Relaxed structures from a DFT study of Ga on In's site at the In core of the 30° Shockley partial in InP (F-43m)

They can include metastable forms and reference structures, such as a clean host or a free molecule. Learned potentials proposed many of the starting structures, and made any amorphous part.

The defect in the dipole's cell (GaIn287P288, charge -2), relaxed in r2SCAN:
576
Lattice="22.3452 -20.4671 0.9988 21.172 20.4671 -0.9253 0 0 16.707" pbc="T T T"
P 13.005 9.794 -0.407
In 27.553 7.218 -0.258
P 27.517 9.773 -0.256
In 15.433 10.636 -0.275
In 29.919 10.623 -0.33
P 17.898 6.388 -0.228
P 25.148 6.372 -0.196
In 20.316 7.226 -0.193
P 20.286 9.782 -0.207
In 22.699 10.628 -0.203
P 15.465 13.199 -0.247
P 22.7 13.185 -0.161
In 17.889 14.045 -0.171
In 25.106 14.035 -0.196
In 25.241 3.818 -0.127
P 17.963 16.603 -0.074
P 25.132 16.59 -0.11
In 20.387 17.47 -0.052
In 15.858 0.44 0.036
In 22.947 0.415 0.023
P 13.521 -0.483 0.142
In 27.998 -2.977 0.231
In 13.55 -3.037 0.296
P 30.528 -7.221 0.389
P 32.973 -3.732 0.366
In 11.179 -6.57 0.489
In 32.948 -6.314 0.482
P 11.227 -4.055 0.499
P 8.744 -7.3 0.627
In 6.35 -3.008 0.744
In 35.406 -2.908 0.853
P 6.394 -0.445 0.879
In 4.061 0.469 0.998
P 42.958 -0.438 1.104
In 40.564 0.426 1.171
P 4.402 3.004 1.246
P 35.602 -0.369 1.283
In 6.859 3.832 1.308
P 6.921 6.391 1.419
In 35.885 3.891 1.546
P 9.973 -0.64 1.648
P 35.966 6.439 1.561
In 9.361 7.21 1.616
P 11.892 2.922 1.718
In 31.161 7.249 1.724
P 31.141 9.8 1.744
In 11.795 10.679 1.663
P 33.451 3.196 1.816
In 14.303 3.824 1.845
P 14.244 6.383 1.762
P 28.764 6.388 1.825
In 16.668 7.229 1.85
P 16.653 9.789 1.823
In 26.314 10.626 1.839
In 28.869 3.832 1.901
P 21.529 6.377 1.903
In 23.939 7.223 1.892
P 23.906 9.779 1.883
In 19.074 10.633 1.88
P 19.091 13.193 1.92
P 26.307 13.181 1.877
In 21.506 14.045 1.937
P 31.266 -0.441 1.971
P 19.192 2.976 1.955
P 26.464 2.976 1.966
In 21.605 3.821 1.968
P 21.566 16.603 2.033
In 23.978 17.469 2.005
P 24.186 -0.437 2.109
In 12.245 0.411 2.145
In 19.35 0.426 2.133
In 26.587 0.421 2.071
P 16.951 -0.43 2.185
P 19.524 -17.481 2.299
In 21.932 -16.618 2.251
P 22.004 -14.06 2.336
In 24.421 -13.209 2.341
In 21.997 -6.39 2.339
P 21.933 -3.835 2.262
In 17.104 -2.982 2.299
In 24.347 -2.988 2.269
In 33.495 0.694 2.338
In 17.198 -13.193 2.4
P 17.201 -10.64 2.428
P 24.445 -10.649 2.371
In 19.609 -9.793 2.377
In 26.867 -9.803 2.415
P 19.585 -7.237 2.358
P 26.858 -7.242 2.383
In 14.754 -6.41 2.449
P 14.712 -3.855 2.409
P 29.234 -3.829 2.352
In 31.653 -2.939 2.391
In 29.28 -6.387 2.458
In 9.965 -3.104 2.485
P 31.727 -10.679 2.559
In 12.376 -9.828 2.57
P 12.359 -7.278 2.612
P 34.163 -7.21 2.598
In 7.537 -6.441 2.719
In 36.595 -6.386 2.827
P 7.562 -3.89 2.782
In 7.825 0.427 2.814
P 36.653 -3.823 2.921
In 39.103 -3.005 3.02
P 2.972 -0.438 3.106
P 39.362 -0.455 3.24
In 0.584 0.437 3.165
In 36.971 0.382 3.352
P 8.132 2.929 3.379
P 37.096 2.964 3.573
In 10.592 3.725 3.749
P 10.584 6.312 3.725
In 34.746 7.228 3.667
Ga 32.38 3.988 3.811
P 32.342 6.359 3.795
In 13 7.216 3.833
P 13.006 9.791 3.77
In 29.93 10.649 3.832
In 27.558 7.237 3.914
P 27.526 9.792 3.918
In 15.43 10.642 3.901
P 15.454 13.208 3.927
P 15.53 2.971 3.971
P 30.177 3.034 3.951
In 17.956 3.817 4.027
In 25.23 3.822 4.035
P 17.89 6.375 3.95
P 25.155 6.379 3.976
In 20.308 7.222 3.985
P 20.287 9.781 3.969
In 22.701 10.633 3.974
P 22.715 13.193 4.014
In 17.88 14.045 4.011
In 25.125 14.05 3.981
In 30.157 0.436 4.1
P 22.828 2.971 4.063
P 17.942 16.603 4.115
P 25.191 16.612 4.065
In 20.363 17.465 4.129
P 20.587 -0.438 4.207
P 27.765 -0.419 4.194
In 15.661 0.424 4.234
In 22.981 0.419 4.187
P 23.124 -17.472 4.338
In 25.547 -16.612 4.342
In 20.721 -2.99 4.345
In 18.314 -16.625 4.396
P 25.627 -14.054 4.434
In 20.797 -13.206 4.43
P 23.214 -7.236 4.434
In 18.375 -6.401 4.449
P 18.32 -3.846 4.38
P 25.578 -3.831 4.375
In 27.999 -2.969 4.416
P 13.224 -0.439 4.368
P 18.389 -14.062 4.474
In 28.055 -13.207 4.5
P 20.815 -10.645 4.462
P 28.091 -10.643 4.515
In 15.989 -9.817 4.528
In 23.23 -9.795 4.456
P 15.973 -7.263 4.52
In 25.635 -6.389 4.46
P 32.988 -3.719 4.539
In 13.48 -2.987 4.475
P 13.589 -10.689 4.624
In 30.52 -9.79 4.627
P 30.533 -7.215 4.565
In 11.116 -6.363 4.673
In 32.953 -6.304 4.657
P 11.062 -3.773 4.693
P 8.736 -7.266 4.798
In 6.435 -3.002 4.913
In 35.449 -2.952 5.023
P 6.736 -0.443 5.006
In 4.293 0.428 5.141
In 33.586 0.686 5.126
P 42.877 -0.441 5.294
In 40.488 0.431 5.373
P 4.44 2.984 5.413
P 35.825 -0.448 5.488
In 6.882 3.817 5.463
P 6.933 6.381 5.583
P 33.497 3.177 5.736
In 35.922 3.901 5.659
P 35.978 6.447 5.742
In 9.366 7.209 5.783
In 11.794 10.679 5.837
P 11.843 2.884 5.924
P 14.231 6.361 5.943
In 31.154 7.258 5.878
P 31.137 9.807 5.9
In 14.273 3.794 6.035
In 28.859 3.837 6.003
P 28.76 6.392 5.996
In 16.657 7.218 6.025
P 16.649 9.782 5.996
In 26.312 10.62 6.015
P 19.198 2.975 6.127
P 26.455 2.977 6.116
In 21.609 3.82 6.142
P 21.53 6.376 6.077
In 23.941 7.221 6.064
P 23.904 9.776 6.059
In 19.071 10.628 6.055
P 19.095 13.187 6.092
P 26.3 13.173 6.06
In 21.509 14.045 6.108
P 31.478 -0.365 6.183
P 21.574 16.604 6.196
In 23.984 17.478 6.162
P 16.971 -0.438 6.281
P 24.16 -0.44 6.298
In 19.365 0.425 6.268
In 26.55 0.423 6.266
In 21.915 -16.614 6.432
P 21.931 -3.836 6.447
In 24.344 -2.99 6.449
P 19.504 -17.478 6.477
P 21.998 -14.056 6.513
In 24.414 -13.198 6.519
P 24.446 -10.639 6.547
P 19.585 -7.236 6.542
In 21.997 -6.391 6.519
P 14.712 -3.862 6.535
P 29.265 -3.803 6.526
In 17.102 -2.989 6.454
In 17.207 -13.188 6.574
P 17.204 -10.636 6.612
In 19.612 -9.791 6.556
In 26.87 -9.792 6.594
P 26.869 -7.23 6.559
In 14.759 -6.416 6.605
In 29.294 -6.368 6.633
In 31.687 -2.893 6.567
In 12.098 0.396 6.563
P 31.728 -10.68 6.732
In 12.376 -9.833 6.702
P 12.361 -7.284 6.699
P 34.16 -7.212 6.774
In 7.531 -6.456 6.908
In 9.929 -3.099 6.92
In 36.593 -6.394 7.015
P 7.531 -3.91 7.003
P 36.643 -3.834 7.126
In 39.083 -2.991 7.21
P 3.001 -0.426 7.194
In 7.683 0.447 7.237
In 0.606 0.437 7.28
P 39.306 -0.437 7.464
In 36.915 0.457 7.609
P 8.088 2.967 7.581
P 37.067 3.014 7.748
P 9.931 -0.631 7.75
In 34.763 7.282 7.842
In 10.563 3.744 7.94
In 32.369 3.907 7.91
P 10.574 6.326 7.905
P 13.005 9.794 7.946
P 32.355 6.458 7.96
In 12.996 7.219 8.009
In 29.919 10.623 8.003
P 15.561 2.974 8.144
P 30.006 3.005 8.121
P 17.897 6.388 8.125
In 27.553 7.217 8.095
P 20.286 9.783 8.147
P 27.518 9.772 8.095
In 15.433 10.635 8.077
P 15.464 13.198 8.103
In 30.181 0.458 8.211
P 22.83 2.97 8.238
In 17.973 3.835 8.198
In 25.24 3.819 8.205
P 25.148 6.373 8.154
In 20.315 7.227 8.16
In 22.699 10.628 8.151
P 22.7 13.185 8.193
In 17.889 14.044 8.183
In 25.106 14.035 8.157
P 25.131 16.59 8.244
P 27.789 -0.43 8.341
P 17.963 16.603 8.279
In 20.387 17.47 8.302
P 20.542 -0.431 8.391
In 15.859 0.44 8.388
In 22.946 0.416 8.373
P 23.13 -17.474 8.503
In 25.555 -16.614 8.501
P 25.58 -3.835 8.55
In 20.706 -2.983 8.522
P 13.522 -0.483 8.494
In 18.306 -16.618 8.576
P 25.629 -14.056 8.599
In 20.797 -13.206 8.61
P 20.818 -10.647 8.639
In 23.232 -9.797 8.635
P 23.217 -7.239 8.611
In 18.365 -6.389 8.627
In 25.636 -6.392 8.635
P 18.299 -3.832 8.558
In 13.55 -3.037 8.648
In 28 -2.975 8.585
P 18.389 -14.059 8.653
In 28.06 -13.22 8.666
P 28.091 -10.653 8.688
In 15.987 -9.795 8.705
P 15.958 -7.239 8.7
P 30.529 -7.221 8.741
P 32.977 -3.734 8.719
P 13.577 -10.629 8.801
In 30.518 -9.796 8.802
In 11.18 -6.57 8.839
In 32.949 -6.315 8.835
P 11.227 -4.055 8.851
P 8.743 -7.3 8.971
In 6.349 -3.008 9.097
In 35.415 -2.923 9.206
P 6.393 -0.445 9.233
In 4.06 0.469 9.352
P 42.958 -0.438 9.457
In 40.564 0.426 9.523
P 35.619 -0.391 9.638
P 4.401 3.004 9.601
In 6.857 3.832 9.662
P 6.92 6.391 9.773
In 35.918 3.887 9.873
P 35.969 6.438 9.914
P 9.974 -0.64 9.999
P 33.512 3.13 10.019
In 9.361 7.209 9.969
In 11.794 10.677 10.016
P 11.893 2.922 10.072
P 14.245 6.383 10.116
In 31.15 7.283 10.056
P 31.134 9.828 10.085
In 14.304 3.824 10.199
In 28.833 3.827 10.235
P 28.766 6.386 10.179
In 16.669 7.229 10.204
In 23.94 7.222 10.244
P 16.653 9.789 10.177
P 23.908 9.778 10.235
In 19.074 10.633 10.234
In 26.316 10.625 10.191
P 26.308 13.181 10.23
P 31.266 -0.451 10.33
P 19.195 2.977 10.306
P 26.435 2.971 10.306
In 21.608 3.821 10.317
P 21.53 6.377 10.255
P 19.091 13.192 10.274
In 21.506 14.045 10.291
In 26.578 0.417 10.421
P 21.566 16.603 10.387
In 23.977 17.469 10.359
P 16.953 -0.428 10.537
P 24.178 -0.44 10.46
In 12.246 0.411 10.498
In 19.352 0.427 10.485
P 19.512 -17.48 10.648
In 21.923 -16.619 10.603
P 21.931 -3.837 10.615
In 24.344 -2.991 10.621
P 22.002 -14.061 10.689
In 24.419 -13.211 10.695
P 24.444 -10.651 10.724
In 19.611 -9.793 10.729
P 19.585 -7.238 10.711
P 26.857 -7.246 10.736
In 21.997 -6.392 10.692
P 29.232 -3.835 10.706
In 17.105 -2.98 10.652
In 31.653 -2.949 10.745
In 33.508 0.669 10.685
In 17.199 -13.192 10.752
P 17.203 -10.639 10.781
In 26.866 -9.806 10.768
In 14.756 -6.406 10.802
In 29.279 -6.393 10.811
P 14.713 -3.851 10.761
In 9.966 -3.104 10.838
P 31.726 -10.68 10.911
In 12.378 -9.82 10.921
P 12.36 -7.271 10.964
P 34.163 -7.213 10.951
In 7.539 -6.444 11.068
P 7.563 -3.893 11.133
In 36.597 -6.395 11.182
In 7.826 0.426 11.167
P 36.657 -3.835 11.276
In 39.104 -3.007 11.374
P 2.971 -0.438 11.46
In 0.583 0.437 11.519
P 39.368 -0.457 11.594
In 36.978 0.375 11.707
P 8.132 2.929 11.733
P 37.087 2.961 11.928
In 34.775 7.269 12.019
In 10.592 3.724 12.102
P 10.584 6.312 12.079
P 32.348 6.509 12.148
P 13.006 9.791 12.124
In 32.381 3.979 12.16
In 13 7.215 12.186
In 29.928 10.655 12.185
P 15.533 2.972 12.325
P 30.037 2.966 12.311
P 17.891 6.376 12.304
P 25.155 6.379 12.33
In 20.31 7.221 12.339
In 27.559 7.236 12.268
P 20.289 9.781 12.323
P 27.527 9.791 12.272
In 15.43 10.641 12.256
In 22.703 10.632 12.328
P 15.454 13.206 12.285
In 25.127 14.05 12.334
P 22.823 2.97 12.416
In 17.961 3.817 12.38
In 25.225 3.822 12.389
P 22.717 13.192 12.368
In 17.88 14.044 12.365
P 25.192 16.611 12.418
P 27.732 -0.451 12.547
In 22.979 0.419 12.54
In 30.122 0.386 12.456
P 17.942 16.602 12.471
In 20.363 17.466 12.484
P 20.586 -0.437 12.561
In 15.662 0.425 12.588
P 23.117 -17.472 12.692
In 25.543 -16.613 12.695
P 18.321 -3.841 12.733
P 25.564 -3.846 12.728
In 20.722 -2.989 12.698
P 13.225 -0.437 12.721
In 18.307 -16.628 12.752
P 18.386 -14.065 12.828
P 25.626 -14.055 12.788
In 20.794 -13.209 12.784
P 20.812 -10.649 12.816
In 23.227 -9.801 12.809
P 23.208 -7.243 12.788
In 18.38 -6.394 12.803
In 25.628 -6.401 12.813
In 13.48 -2.985 12.828
In 27.984 -2.993 12.77
In 28.053 -13.209 12.853
P 28.09 -10.645 12.868
In 16.003 -9.8 12.881
P 15.978 -7.249 12.873
P 30.532 -7.218 12.918
P 32.989 -3.725 12.893
P 13.604 -10.656 12.977
In 30.519 -9.793 12.98
In 11.117 -6.359 13.026
In 32.952 -6.309 13.01
P 11.063 -3.77 13.047
P 8.736 -7.26 13.152
In 6.438 -3.005 13.266
In 35.455 -2.967 13.377
P 6.737 -0.445 13.359
In 4.294 0.427 13.494
In 33.594 0.663 13.486
P 42.877 -0.441 13.649
In 40.488 0.43 13.729
P 35.837 -0.467 13.84
P 4.44 2.983 13.765
In 6.882 3.816 13.816
P 6.932 6.38 13.936
In 35.945 3.896 14.038
P 35.977 6.444 14.096
In 9.366 7.209 14.137
P 33.557 3.108 14.241
In 11.794 10.678 14.191
P 11.844 2.884 14.278
P 14.232 6.361 14.297
In 31.142 7.293 14.253
P 31.131 9.836 14.266
In 14.274 3.794 14.389
In 28.822 3.832 14.38
P 21.531 6.375 14.432
P 28.76 6.39 14.351
In 16.658 7.218 14.379
In 23.942 7.219 14.42
P 16.65 9.781 14.351
P 23.906 9.775 14.413
In 19.072 10.627 14.409
In 26.314 10.62 14.37
P 19.095 13.187 14.446
P 26.302 13.173 14.414
P 31.47 -0.379 14.529
P 19.201 2.976 14.483
P 26.426 2.971 14.482
In 21.614 3.82 14.5
In 21.51 14.044 14.461
P 21.574 16.603 14.55
In 23.985 17.478 14.515
P 16.971 -0.436 14.636
In 19.366 0.426 14.623
In 26.541 0.417 14.622
P 24.151 -0.445 14.653
P 19.495 -17.477 14.837
In 21.909 -16.616 14.787
P 21.927 -3.839 14.801
In 17.103 -2.988 14.808
In 24.339 -2.995 14.803
P 21.996 -14.057 14.867
In 17.207 -13.189 14.929
In 24.412 -13.2 14.873
P 24.444 -10.641 14.901
In 19.612 -9.792 14.91
In 26.869 -9.796 14.948
P 19.584 -7.237 14.896
P 26.866 -7.234 14.912
In 21.995 -6.394 14.873
P 14.712 -3.859 14.889
P 29.259 -3.812 14.879
In 31.681 -2.904 14.919
In 12.097 0.396 14.916
P 17.205 -10.636 14.966
In 14.76 -6.412 14.959
In 29.291 -6.375 14.987
P 31.727 -10.681 15.086
In 12.377 -9.825 15.058
P 12.362 -7.277 15.054
P 34.159 -7.212 15.129
In 7.533 -6.459 15.266
In 9.929 -3.099 15.274
In 36.592 -6.395 15.373
P 7.532 -3.912 15.358
P 36.641 -3.835 15.488
P 3.002 -0.427 15.548
In 39.081 -2.991 15.564
In 0.606 0.437 15.635
In 7.683 0.446 15.59
P 39.303 -0.437 15.819
P 8.088 2.966 15.933
In 36.912 0.46 15.961
P 9.932 -0.631 16.106
P 37.07 3.015 16.137
In 34.762 7.282 16.195
In 10.563 3.744 16.293
P 10.574 6.326 16.258
P 32.355 6.458 16.315
In 32.369 3.907 16.352
In 12.996 7.219 16.362
P 15.561 2.974 16.498
P 30.003 3.002 16.478
In 30.178 0.455 16.557
P 22.831 2.969 16.601
In 17.973 3.834 16.553
P 20.542 -0.431 16.747
P 27.785 -0.432 16.693
P 23.131 -17.474 16.855
In 18.308 -16.618 16.946
In 25.556 -16.615 16.853
P 18.299 -3.833 16.912
P 25.578 -3.836 16.903
In 20.705 -2.983 16.877
P 18.389 -14.058 17.009
P 25.63 -14.056 16.953
In 20.797 -13.206 16.965
In 28.06 -13.22 17.02
P 28.091 -10.653 17.043
P 20.817 -10.647 16.995
In 23.231 -9.797 16.989
P 23.216 -7.24 16.965
In 18.365 -6.389 16.981
In 25.635 -6.393 16.989
In 15.987 -9.795 17.058
P 15.958 -7.24 17.053
P 13.577 -10.63 17.154
In 30.518 -9.796 17.156
